Calculated properties

Crystal; Symmetry; Method; Remark; Result
HfZr3Pt2N2; P3m1; mBEEF; -; volume 15.4 Å³/atom
ZnNaRbF6; No. 149; PET-MAD-S 1.6 (machine-learned potential); -; "shear modulus (Hill average) 8.24 GPa; Young's modulus (Hill average) 22.03 GPa; elastic constant C11 37.25 GPa; elastic constant C12 23.36 GPa; elastic constant C13 15.02 GPa; elastic constant C33 27.66 GPa"
HfTiS4; Imma; LDA; -; bulk modulus 54 GPa
ZnSbInS4; No. 74; r²SCAN; -; volume 22.6 Å³/atom
Pt2Mo5Nb; No. 115; r²SCAN; -; density of states within about 0.2 eV of the Fermi level 1.092 states/eV per atom
InAuTe4; No. 12; r²SCAN; without LO-TO splitting; top optical phonon 178 cm-1
SnZn6O8; No. 225; rSCAN; doubtful: it includes the strain energy of another functional's geometry; energy of formation -1.58 eV/atom
Bi2BaS3O3; No. 8; r²SCAN; doubtful: the cell and its end members may not have kept one structure; energy of mixing from BaBi2O6 and BaBi2S6 in the P-31m structure -9.699 meV/atom
AlIrTaLi; No. 216; GGA-PBEsol; without LO-TO splitting; top optical phonon 458 cm-1
Zn3LiPt2Zr3; No. 189; GGA-PBEsol; -; density of states within about 0.2 eV of the Fermi level 0.580 states/eV per atom
NbScSe4; No. 12; r²SCAN; -; hole mass (harmonic mean over directions) 0.764 m_e
InNb2Hf2; No. 139; GGA-PBEsol; without LO-TO splitting; top optical phonon 229 cm-1
HfCdN2; No. 166; GGA-PBEsol; -; volume 12.5 Å³/atom
NbNS; No. 71; HSE06; -; energy of formation -0.74 eV/atom
Nb4B2SnP; No. 187; GGA-PBEsol; -; volume 15.0 Å³/atom
AlZn2CuTe4; No. 121; DD-RSH-CAM; -; calculated band gap 2.44 eV